* CsRb<sub>2</sub>As<sub>2</sub> (C2/m, #12): r2SCAN+rVV10 E<sub>form</sub> -0.5 eV per atom
* CoInGa2 (Cmcm): r²SCAN E<sub>form</sub> -0.1 eV per atom
* In<sub>5</sub>Ga<sub>2</sub>Sn<sub>4</sub> (P2/m, #10): r²SCAN E<sub>form</sub> 0.1 eV per atom
* CsYTeSe (R3m, #160): r2SCAN+rVV10 E<sub>form</sub> -1.8 eV per atom
* Sm<sub>4</sub>GaSbS<sub>9</sub> (Aea2, #41): r²SCAN E<sub>form</sub> -1.8 eV per atom
* ZnInGa (C2/m, #12): r²SCAN E<sub>form</sub> 0.1 eV per atom
* KCuPaSe<sub>4</sub> (P2<sub>1</sub>/m, #11): r2SCAN+rVV10 E<sub>form</sub> -1.2 eV per atom
* Co<sub>2</sub>Pt (Immm, #71): r²SCAN E<sub>form</sub> -0.1 eV per atom
* YAgPo2 (P-421m): r2SCAN+rVV10 E<sub>form</sub> -0.8 eV per atom
* Ni<sub>2</sub>FeGa (P4/mmm, #123): r²SCAN E<sub>form</sub> -0.2 eV per atom
* Sr<sub>2</sub>Ni<sub>4</sub>InSb<sub>3</sub> (P-4m2, #115): r²SCAN E<sub>form</sub> -0.5 eV per atom
* Hf<sub>2</sub>IrGe<sub>2</sub> (P4/mbm, #127): r²SCAN E<sub>form</sub> -0.8 eV per atom
* Ba<sub>2</sub>SrCaTe<sub>4</sub> (P2/m, #10): r2SCAN+rVV10 E<sub>form</sub> -2.0 eV per atom
* BaInSn<sub>2</sub> (Pnma, #62): r²SCAN E<sub>form</sub> -0.5 eV per atom
* ScMg<sub>2</sub>Co (P4mm, #99): r²SCAN E<sub>form</sub> -0.1 eV per atom
* Nb<sub>6</sub>NiGa<sub>2</sub> (P-62m, #189): r²SCAN E<sub>form</sub> -0.3 eV per atom
* HfVGa (I4/mmm): r²SCAN E<sub>form</sub> -0.4 eV per atom
* CaInSn<sub>4</sub> (Cmmm, #65): r²SCAN E<sub>form</sub> -0.1 eV per atom
* MgIn<sub>2</sub>Se<sub>4</sub> (magnesium indium selenide) (Fd-3m, #227): r2SCAN+rVV10 E<sub>form</sub> -0.9 eV per atom
* Sr<sub>3</sub>MnNb<sub>2</sub>O<sub>9</sub> (P-3m1, #164): r2SCAN+U E<sub>form</sub> -3.1 eV per atom
* Sc<sub>6</sub>PtAs<sub>2</sub>S<sub>3</sub> (C2/m, #12): r²SCAN E<sub>form</sub> -1.8 eV per atom
* Au<sub>2</sub>InGe (R-3m, #166): r²SCAN E<sub>form</sub> 0.0 eV per atom
* Hf<sub>2</sub>PdZn<sub>3</sub> (P6/mmm, #191): r²SCAN E<sub>form</sub> -0.4 eV per atom
* Sr<sub>5</sub>Mg<sub>2</sub>Zn (Pbam, #55): r²SCAN E<sub>form</sub> 0.0 eV per atom
* Ba<sub>4</sub>Mg<sub>3</sub>Ga<sub>2</sub> (C2/m, #12): r²SCAN E<sub>form</sub> -0.2 eV per atom
* Am<sub>2</sub>I<sub>5</sub> (P2<sub>1</sub>/m, #11): r2SCAN+rVV10 E<sub>form</sub> -1.5 eV per atom
* HfFeRuSn (F-43m, #216): r²SCAN E<sub>form</sub> -0.3 eV per atom
* NiH<sub>3</sub>IO<sub>6</sub>·6H<sub>2</sub>O (Pc, #7): r2SCAN+rVV10 E<sub>form</sub> -1.0 eV per atom
* Ru<sub>5</sub>ZnAl<sub>6</sub> (Immm, #71): r²SCAN E<sub>form</sub> -0.7 eV per atom
* Zr<sub>2</sub>Rh<sub>3</sub>In (P-3m1, #164): r²SCAN E<sub>form</sub> -0.8 eV per atom
* Sc<sub>4</sub>BSeS<sub>2</sub> (I-4m2, #119): r²SCAN E<sub>form</sub> -1.7 eV per atom
* Pd<sub>3</sub>ZnAl<sub>2</sub> (P4/mmm, #123): r²SCAN E<sub>form</sub> -0.8 eV per atom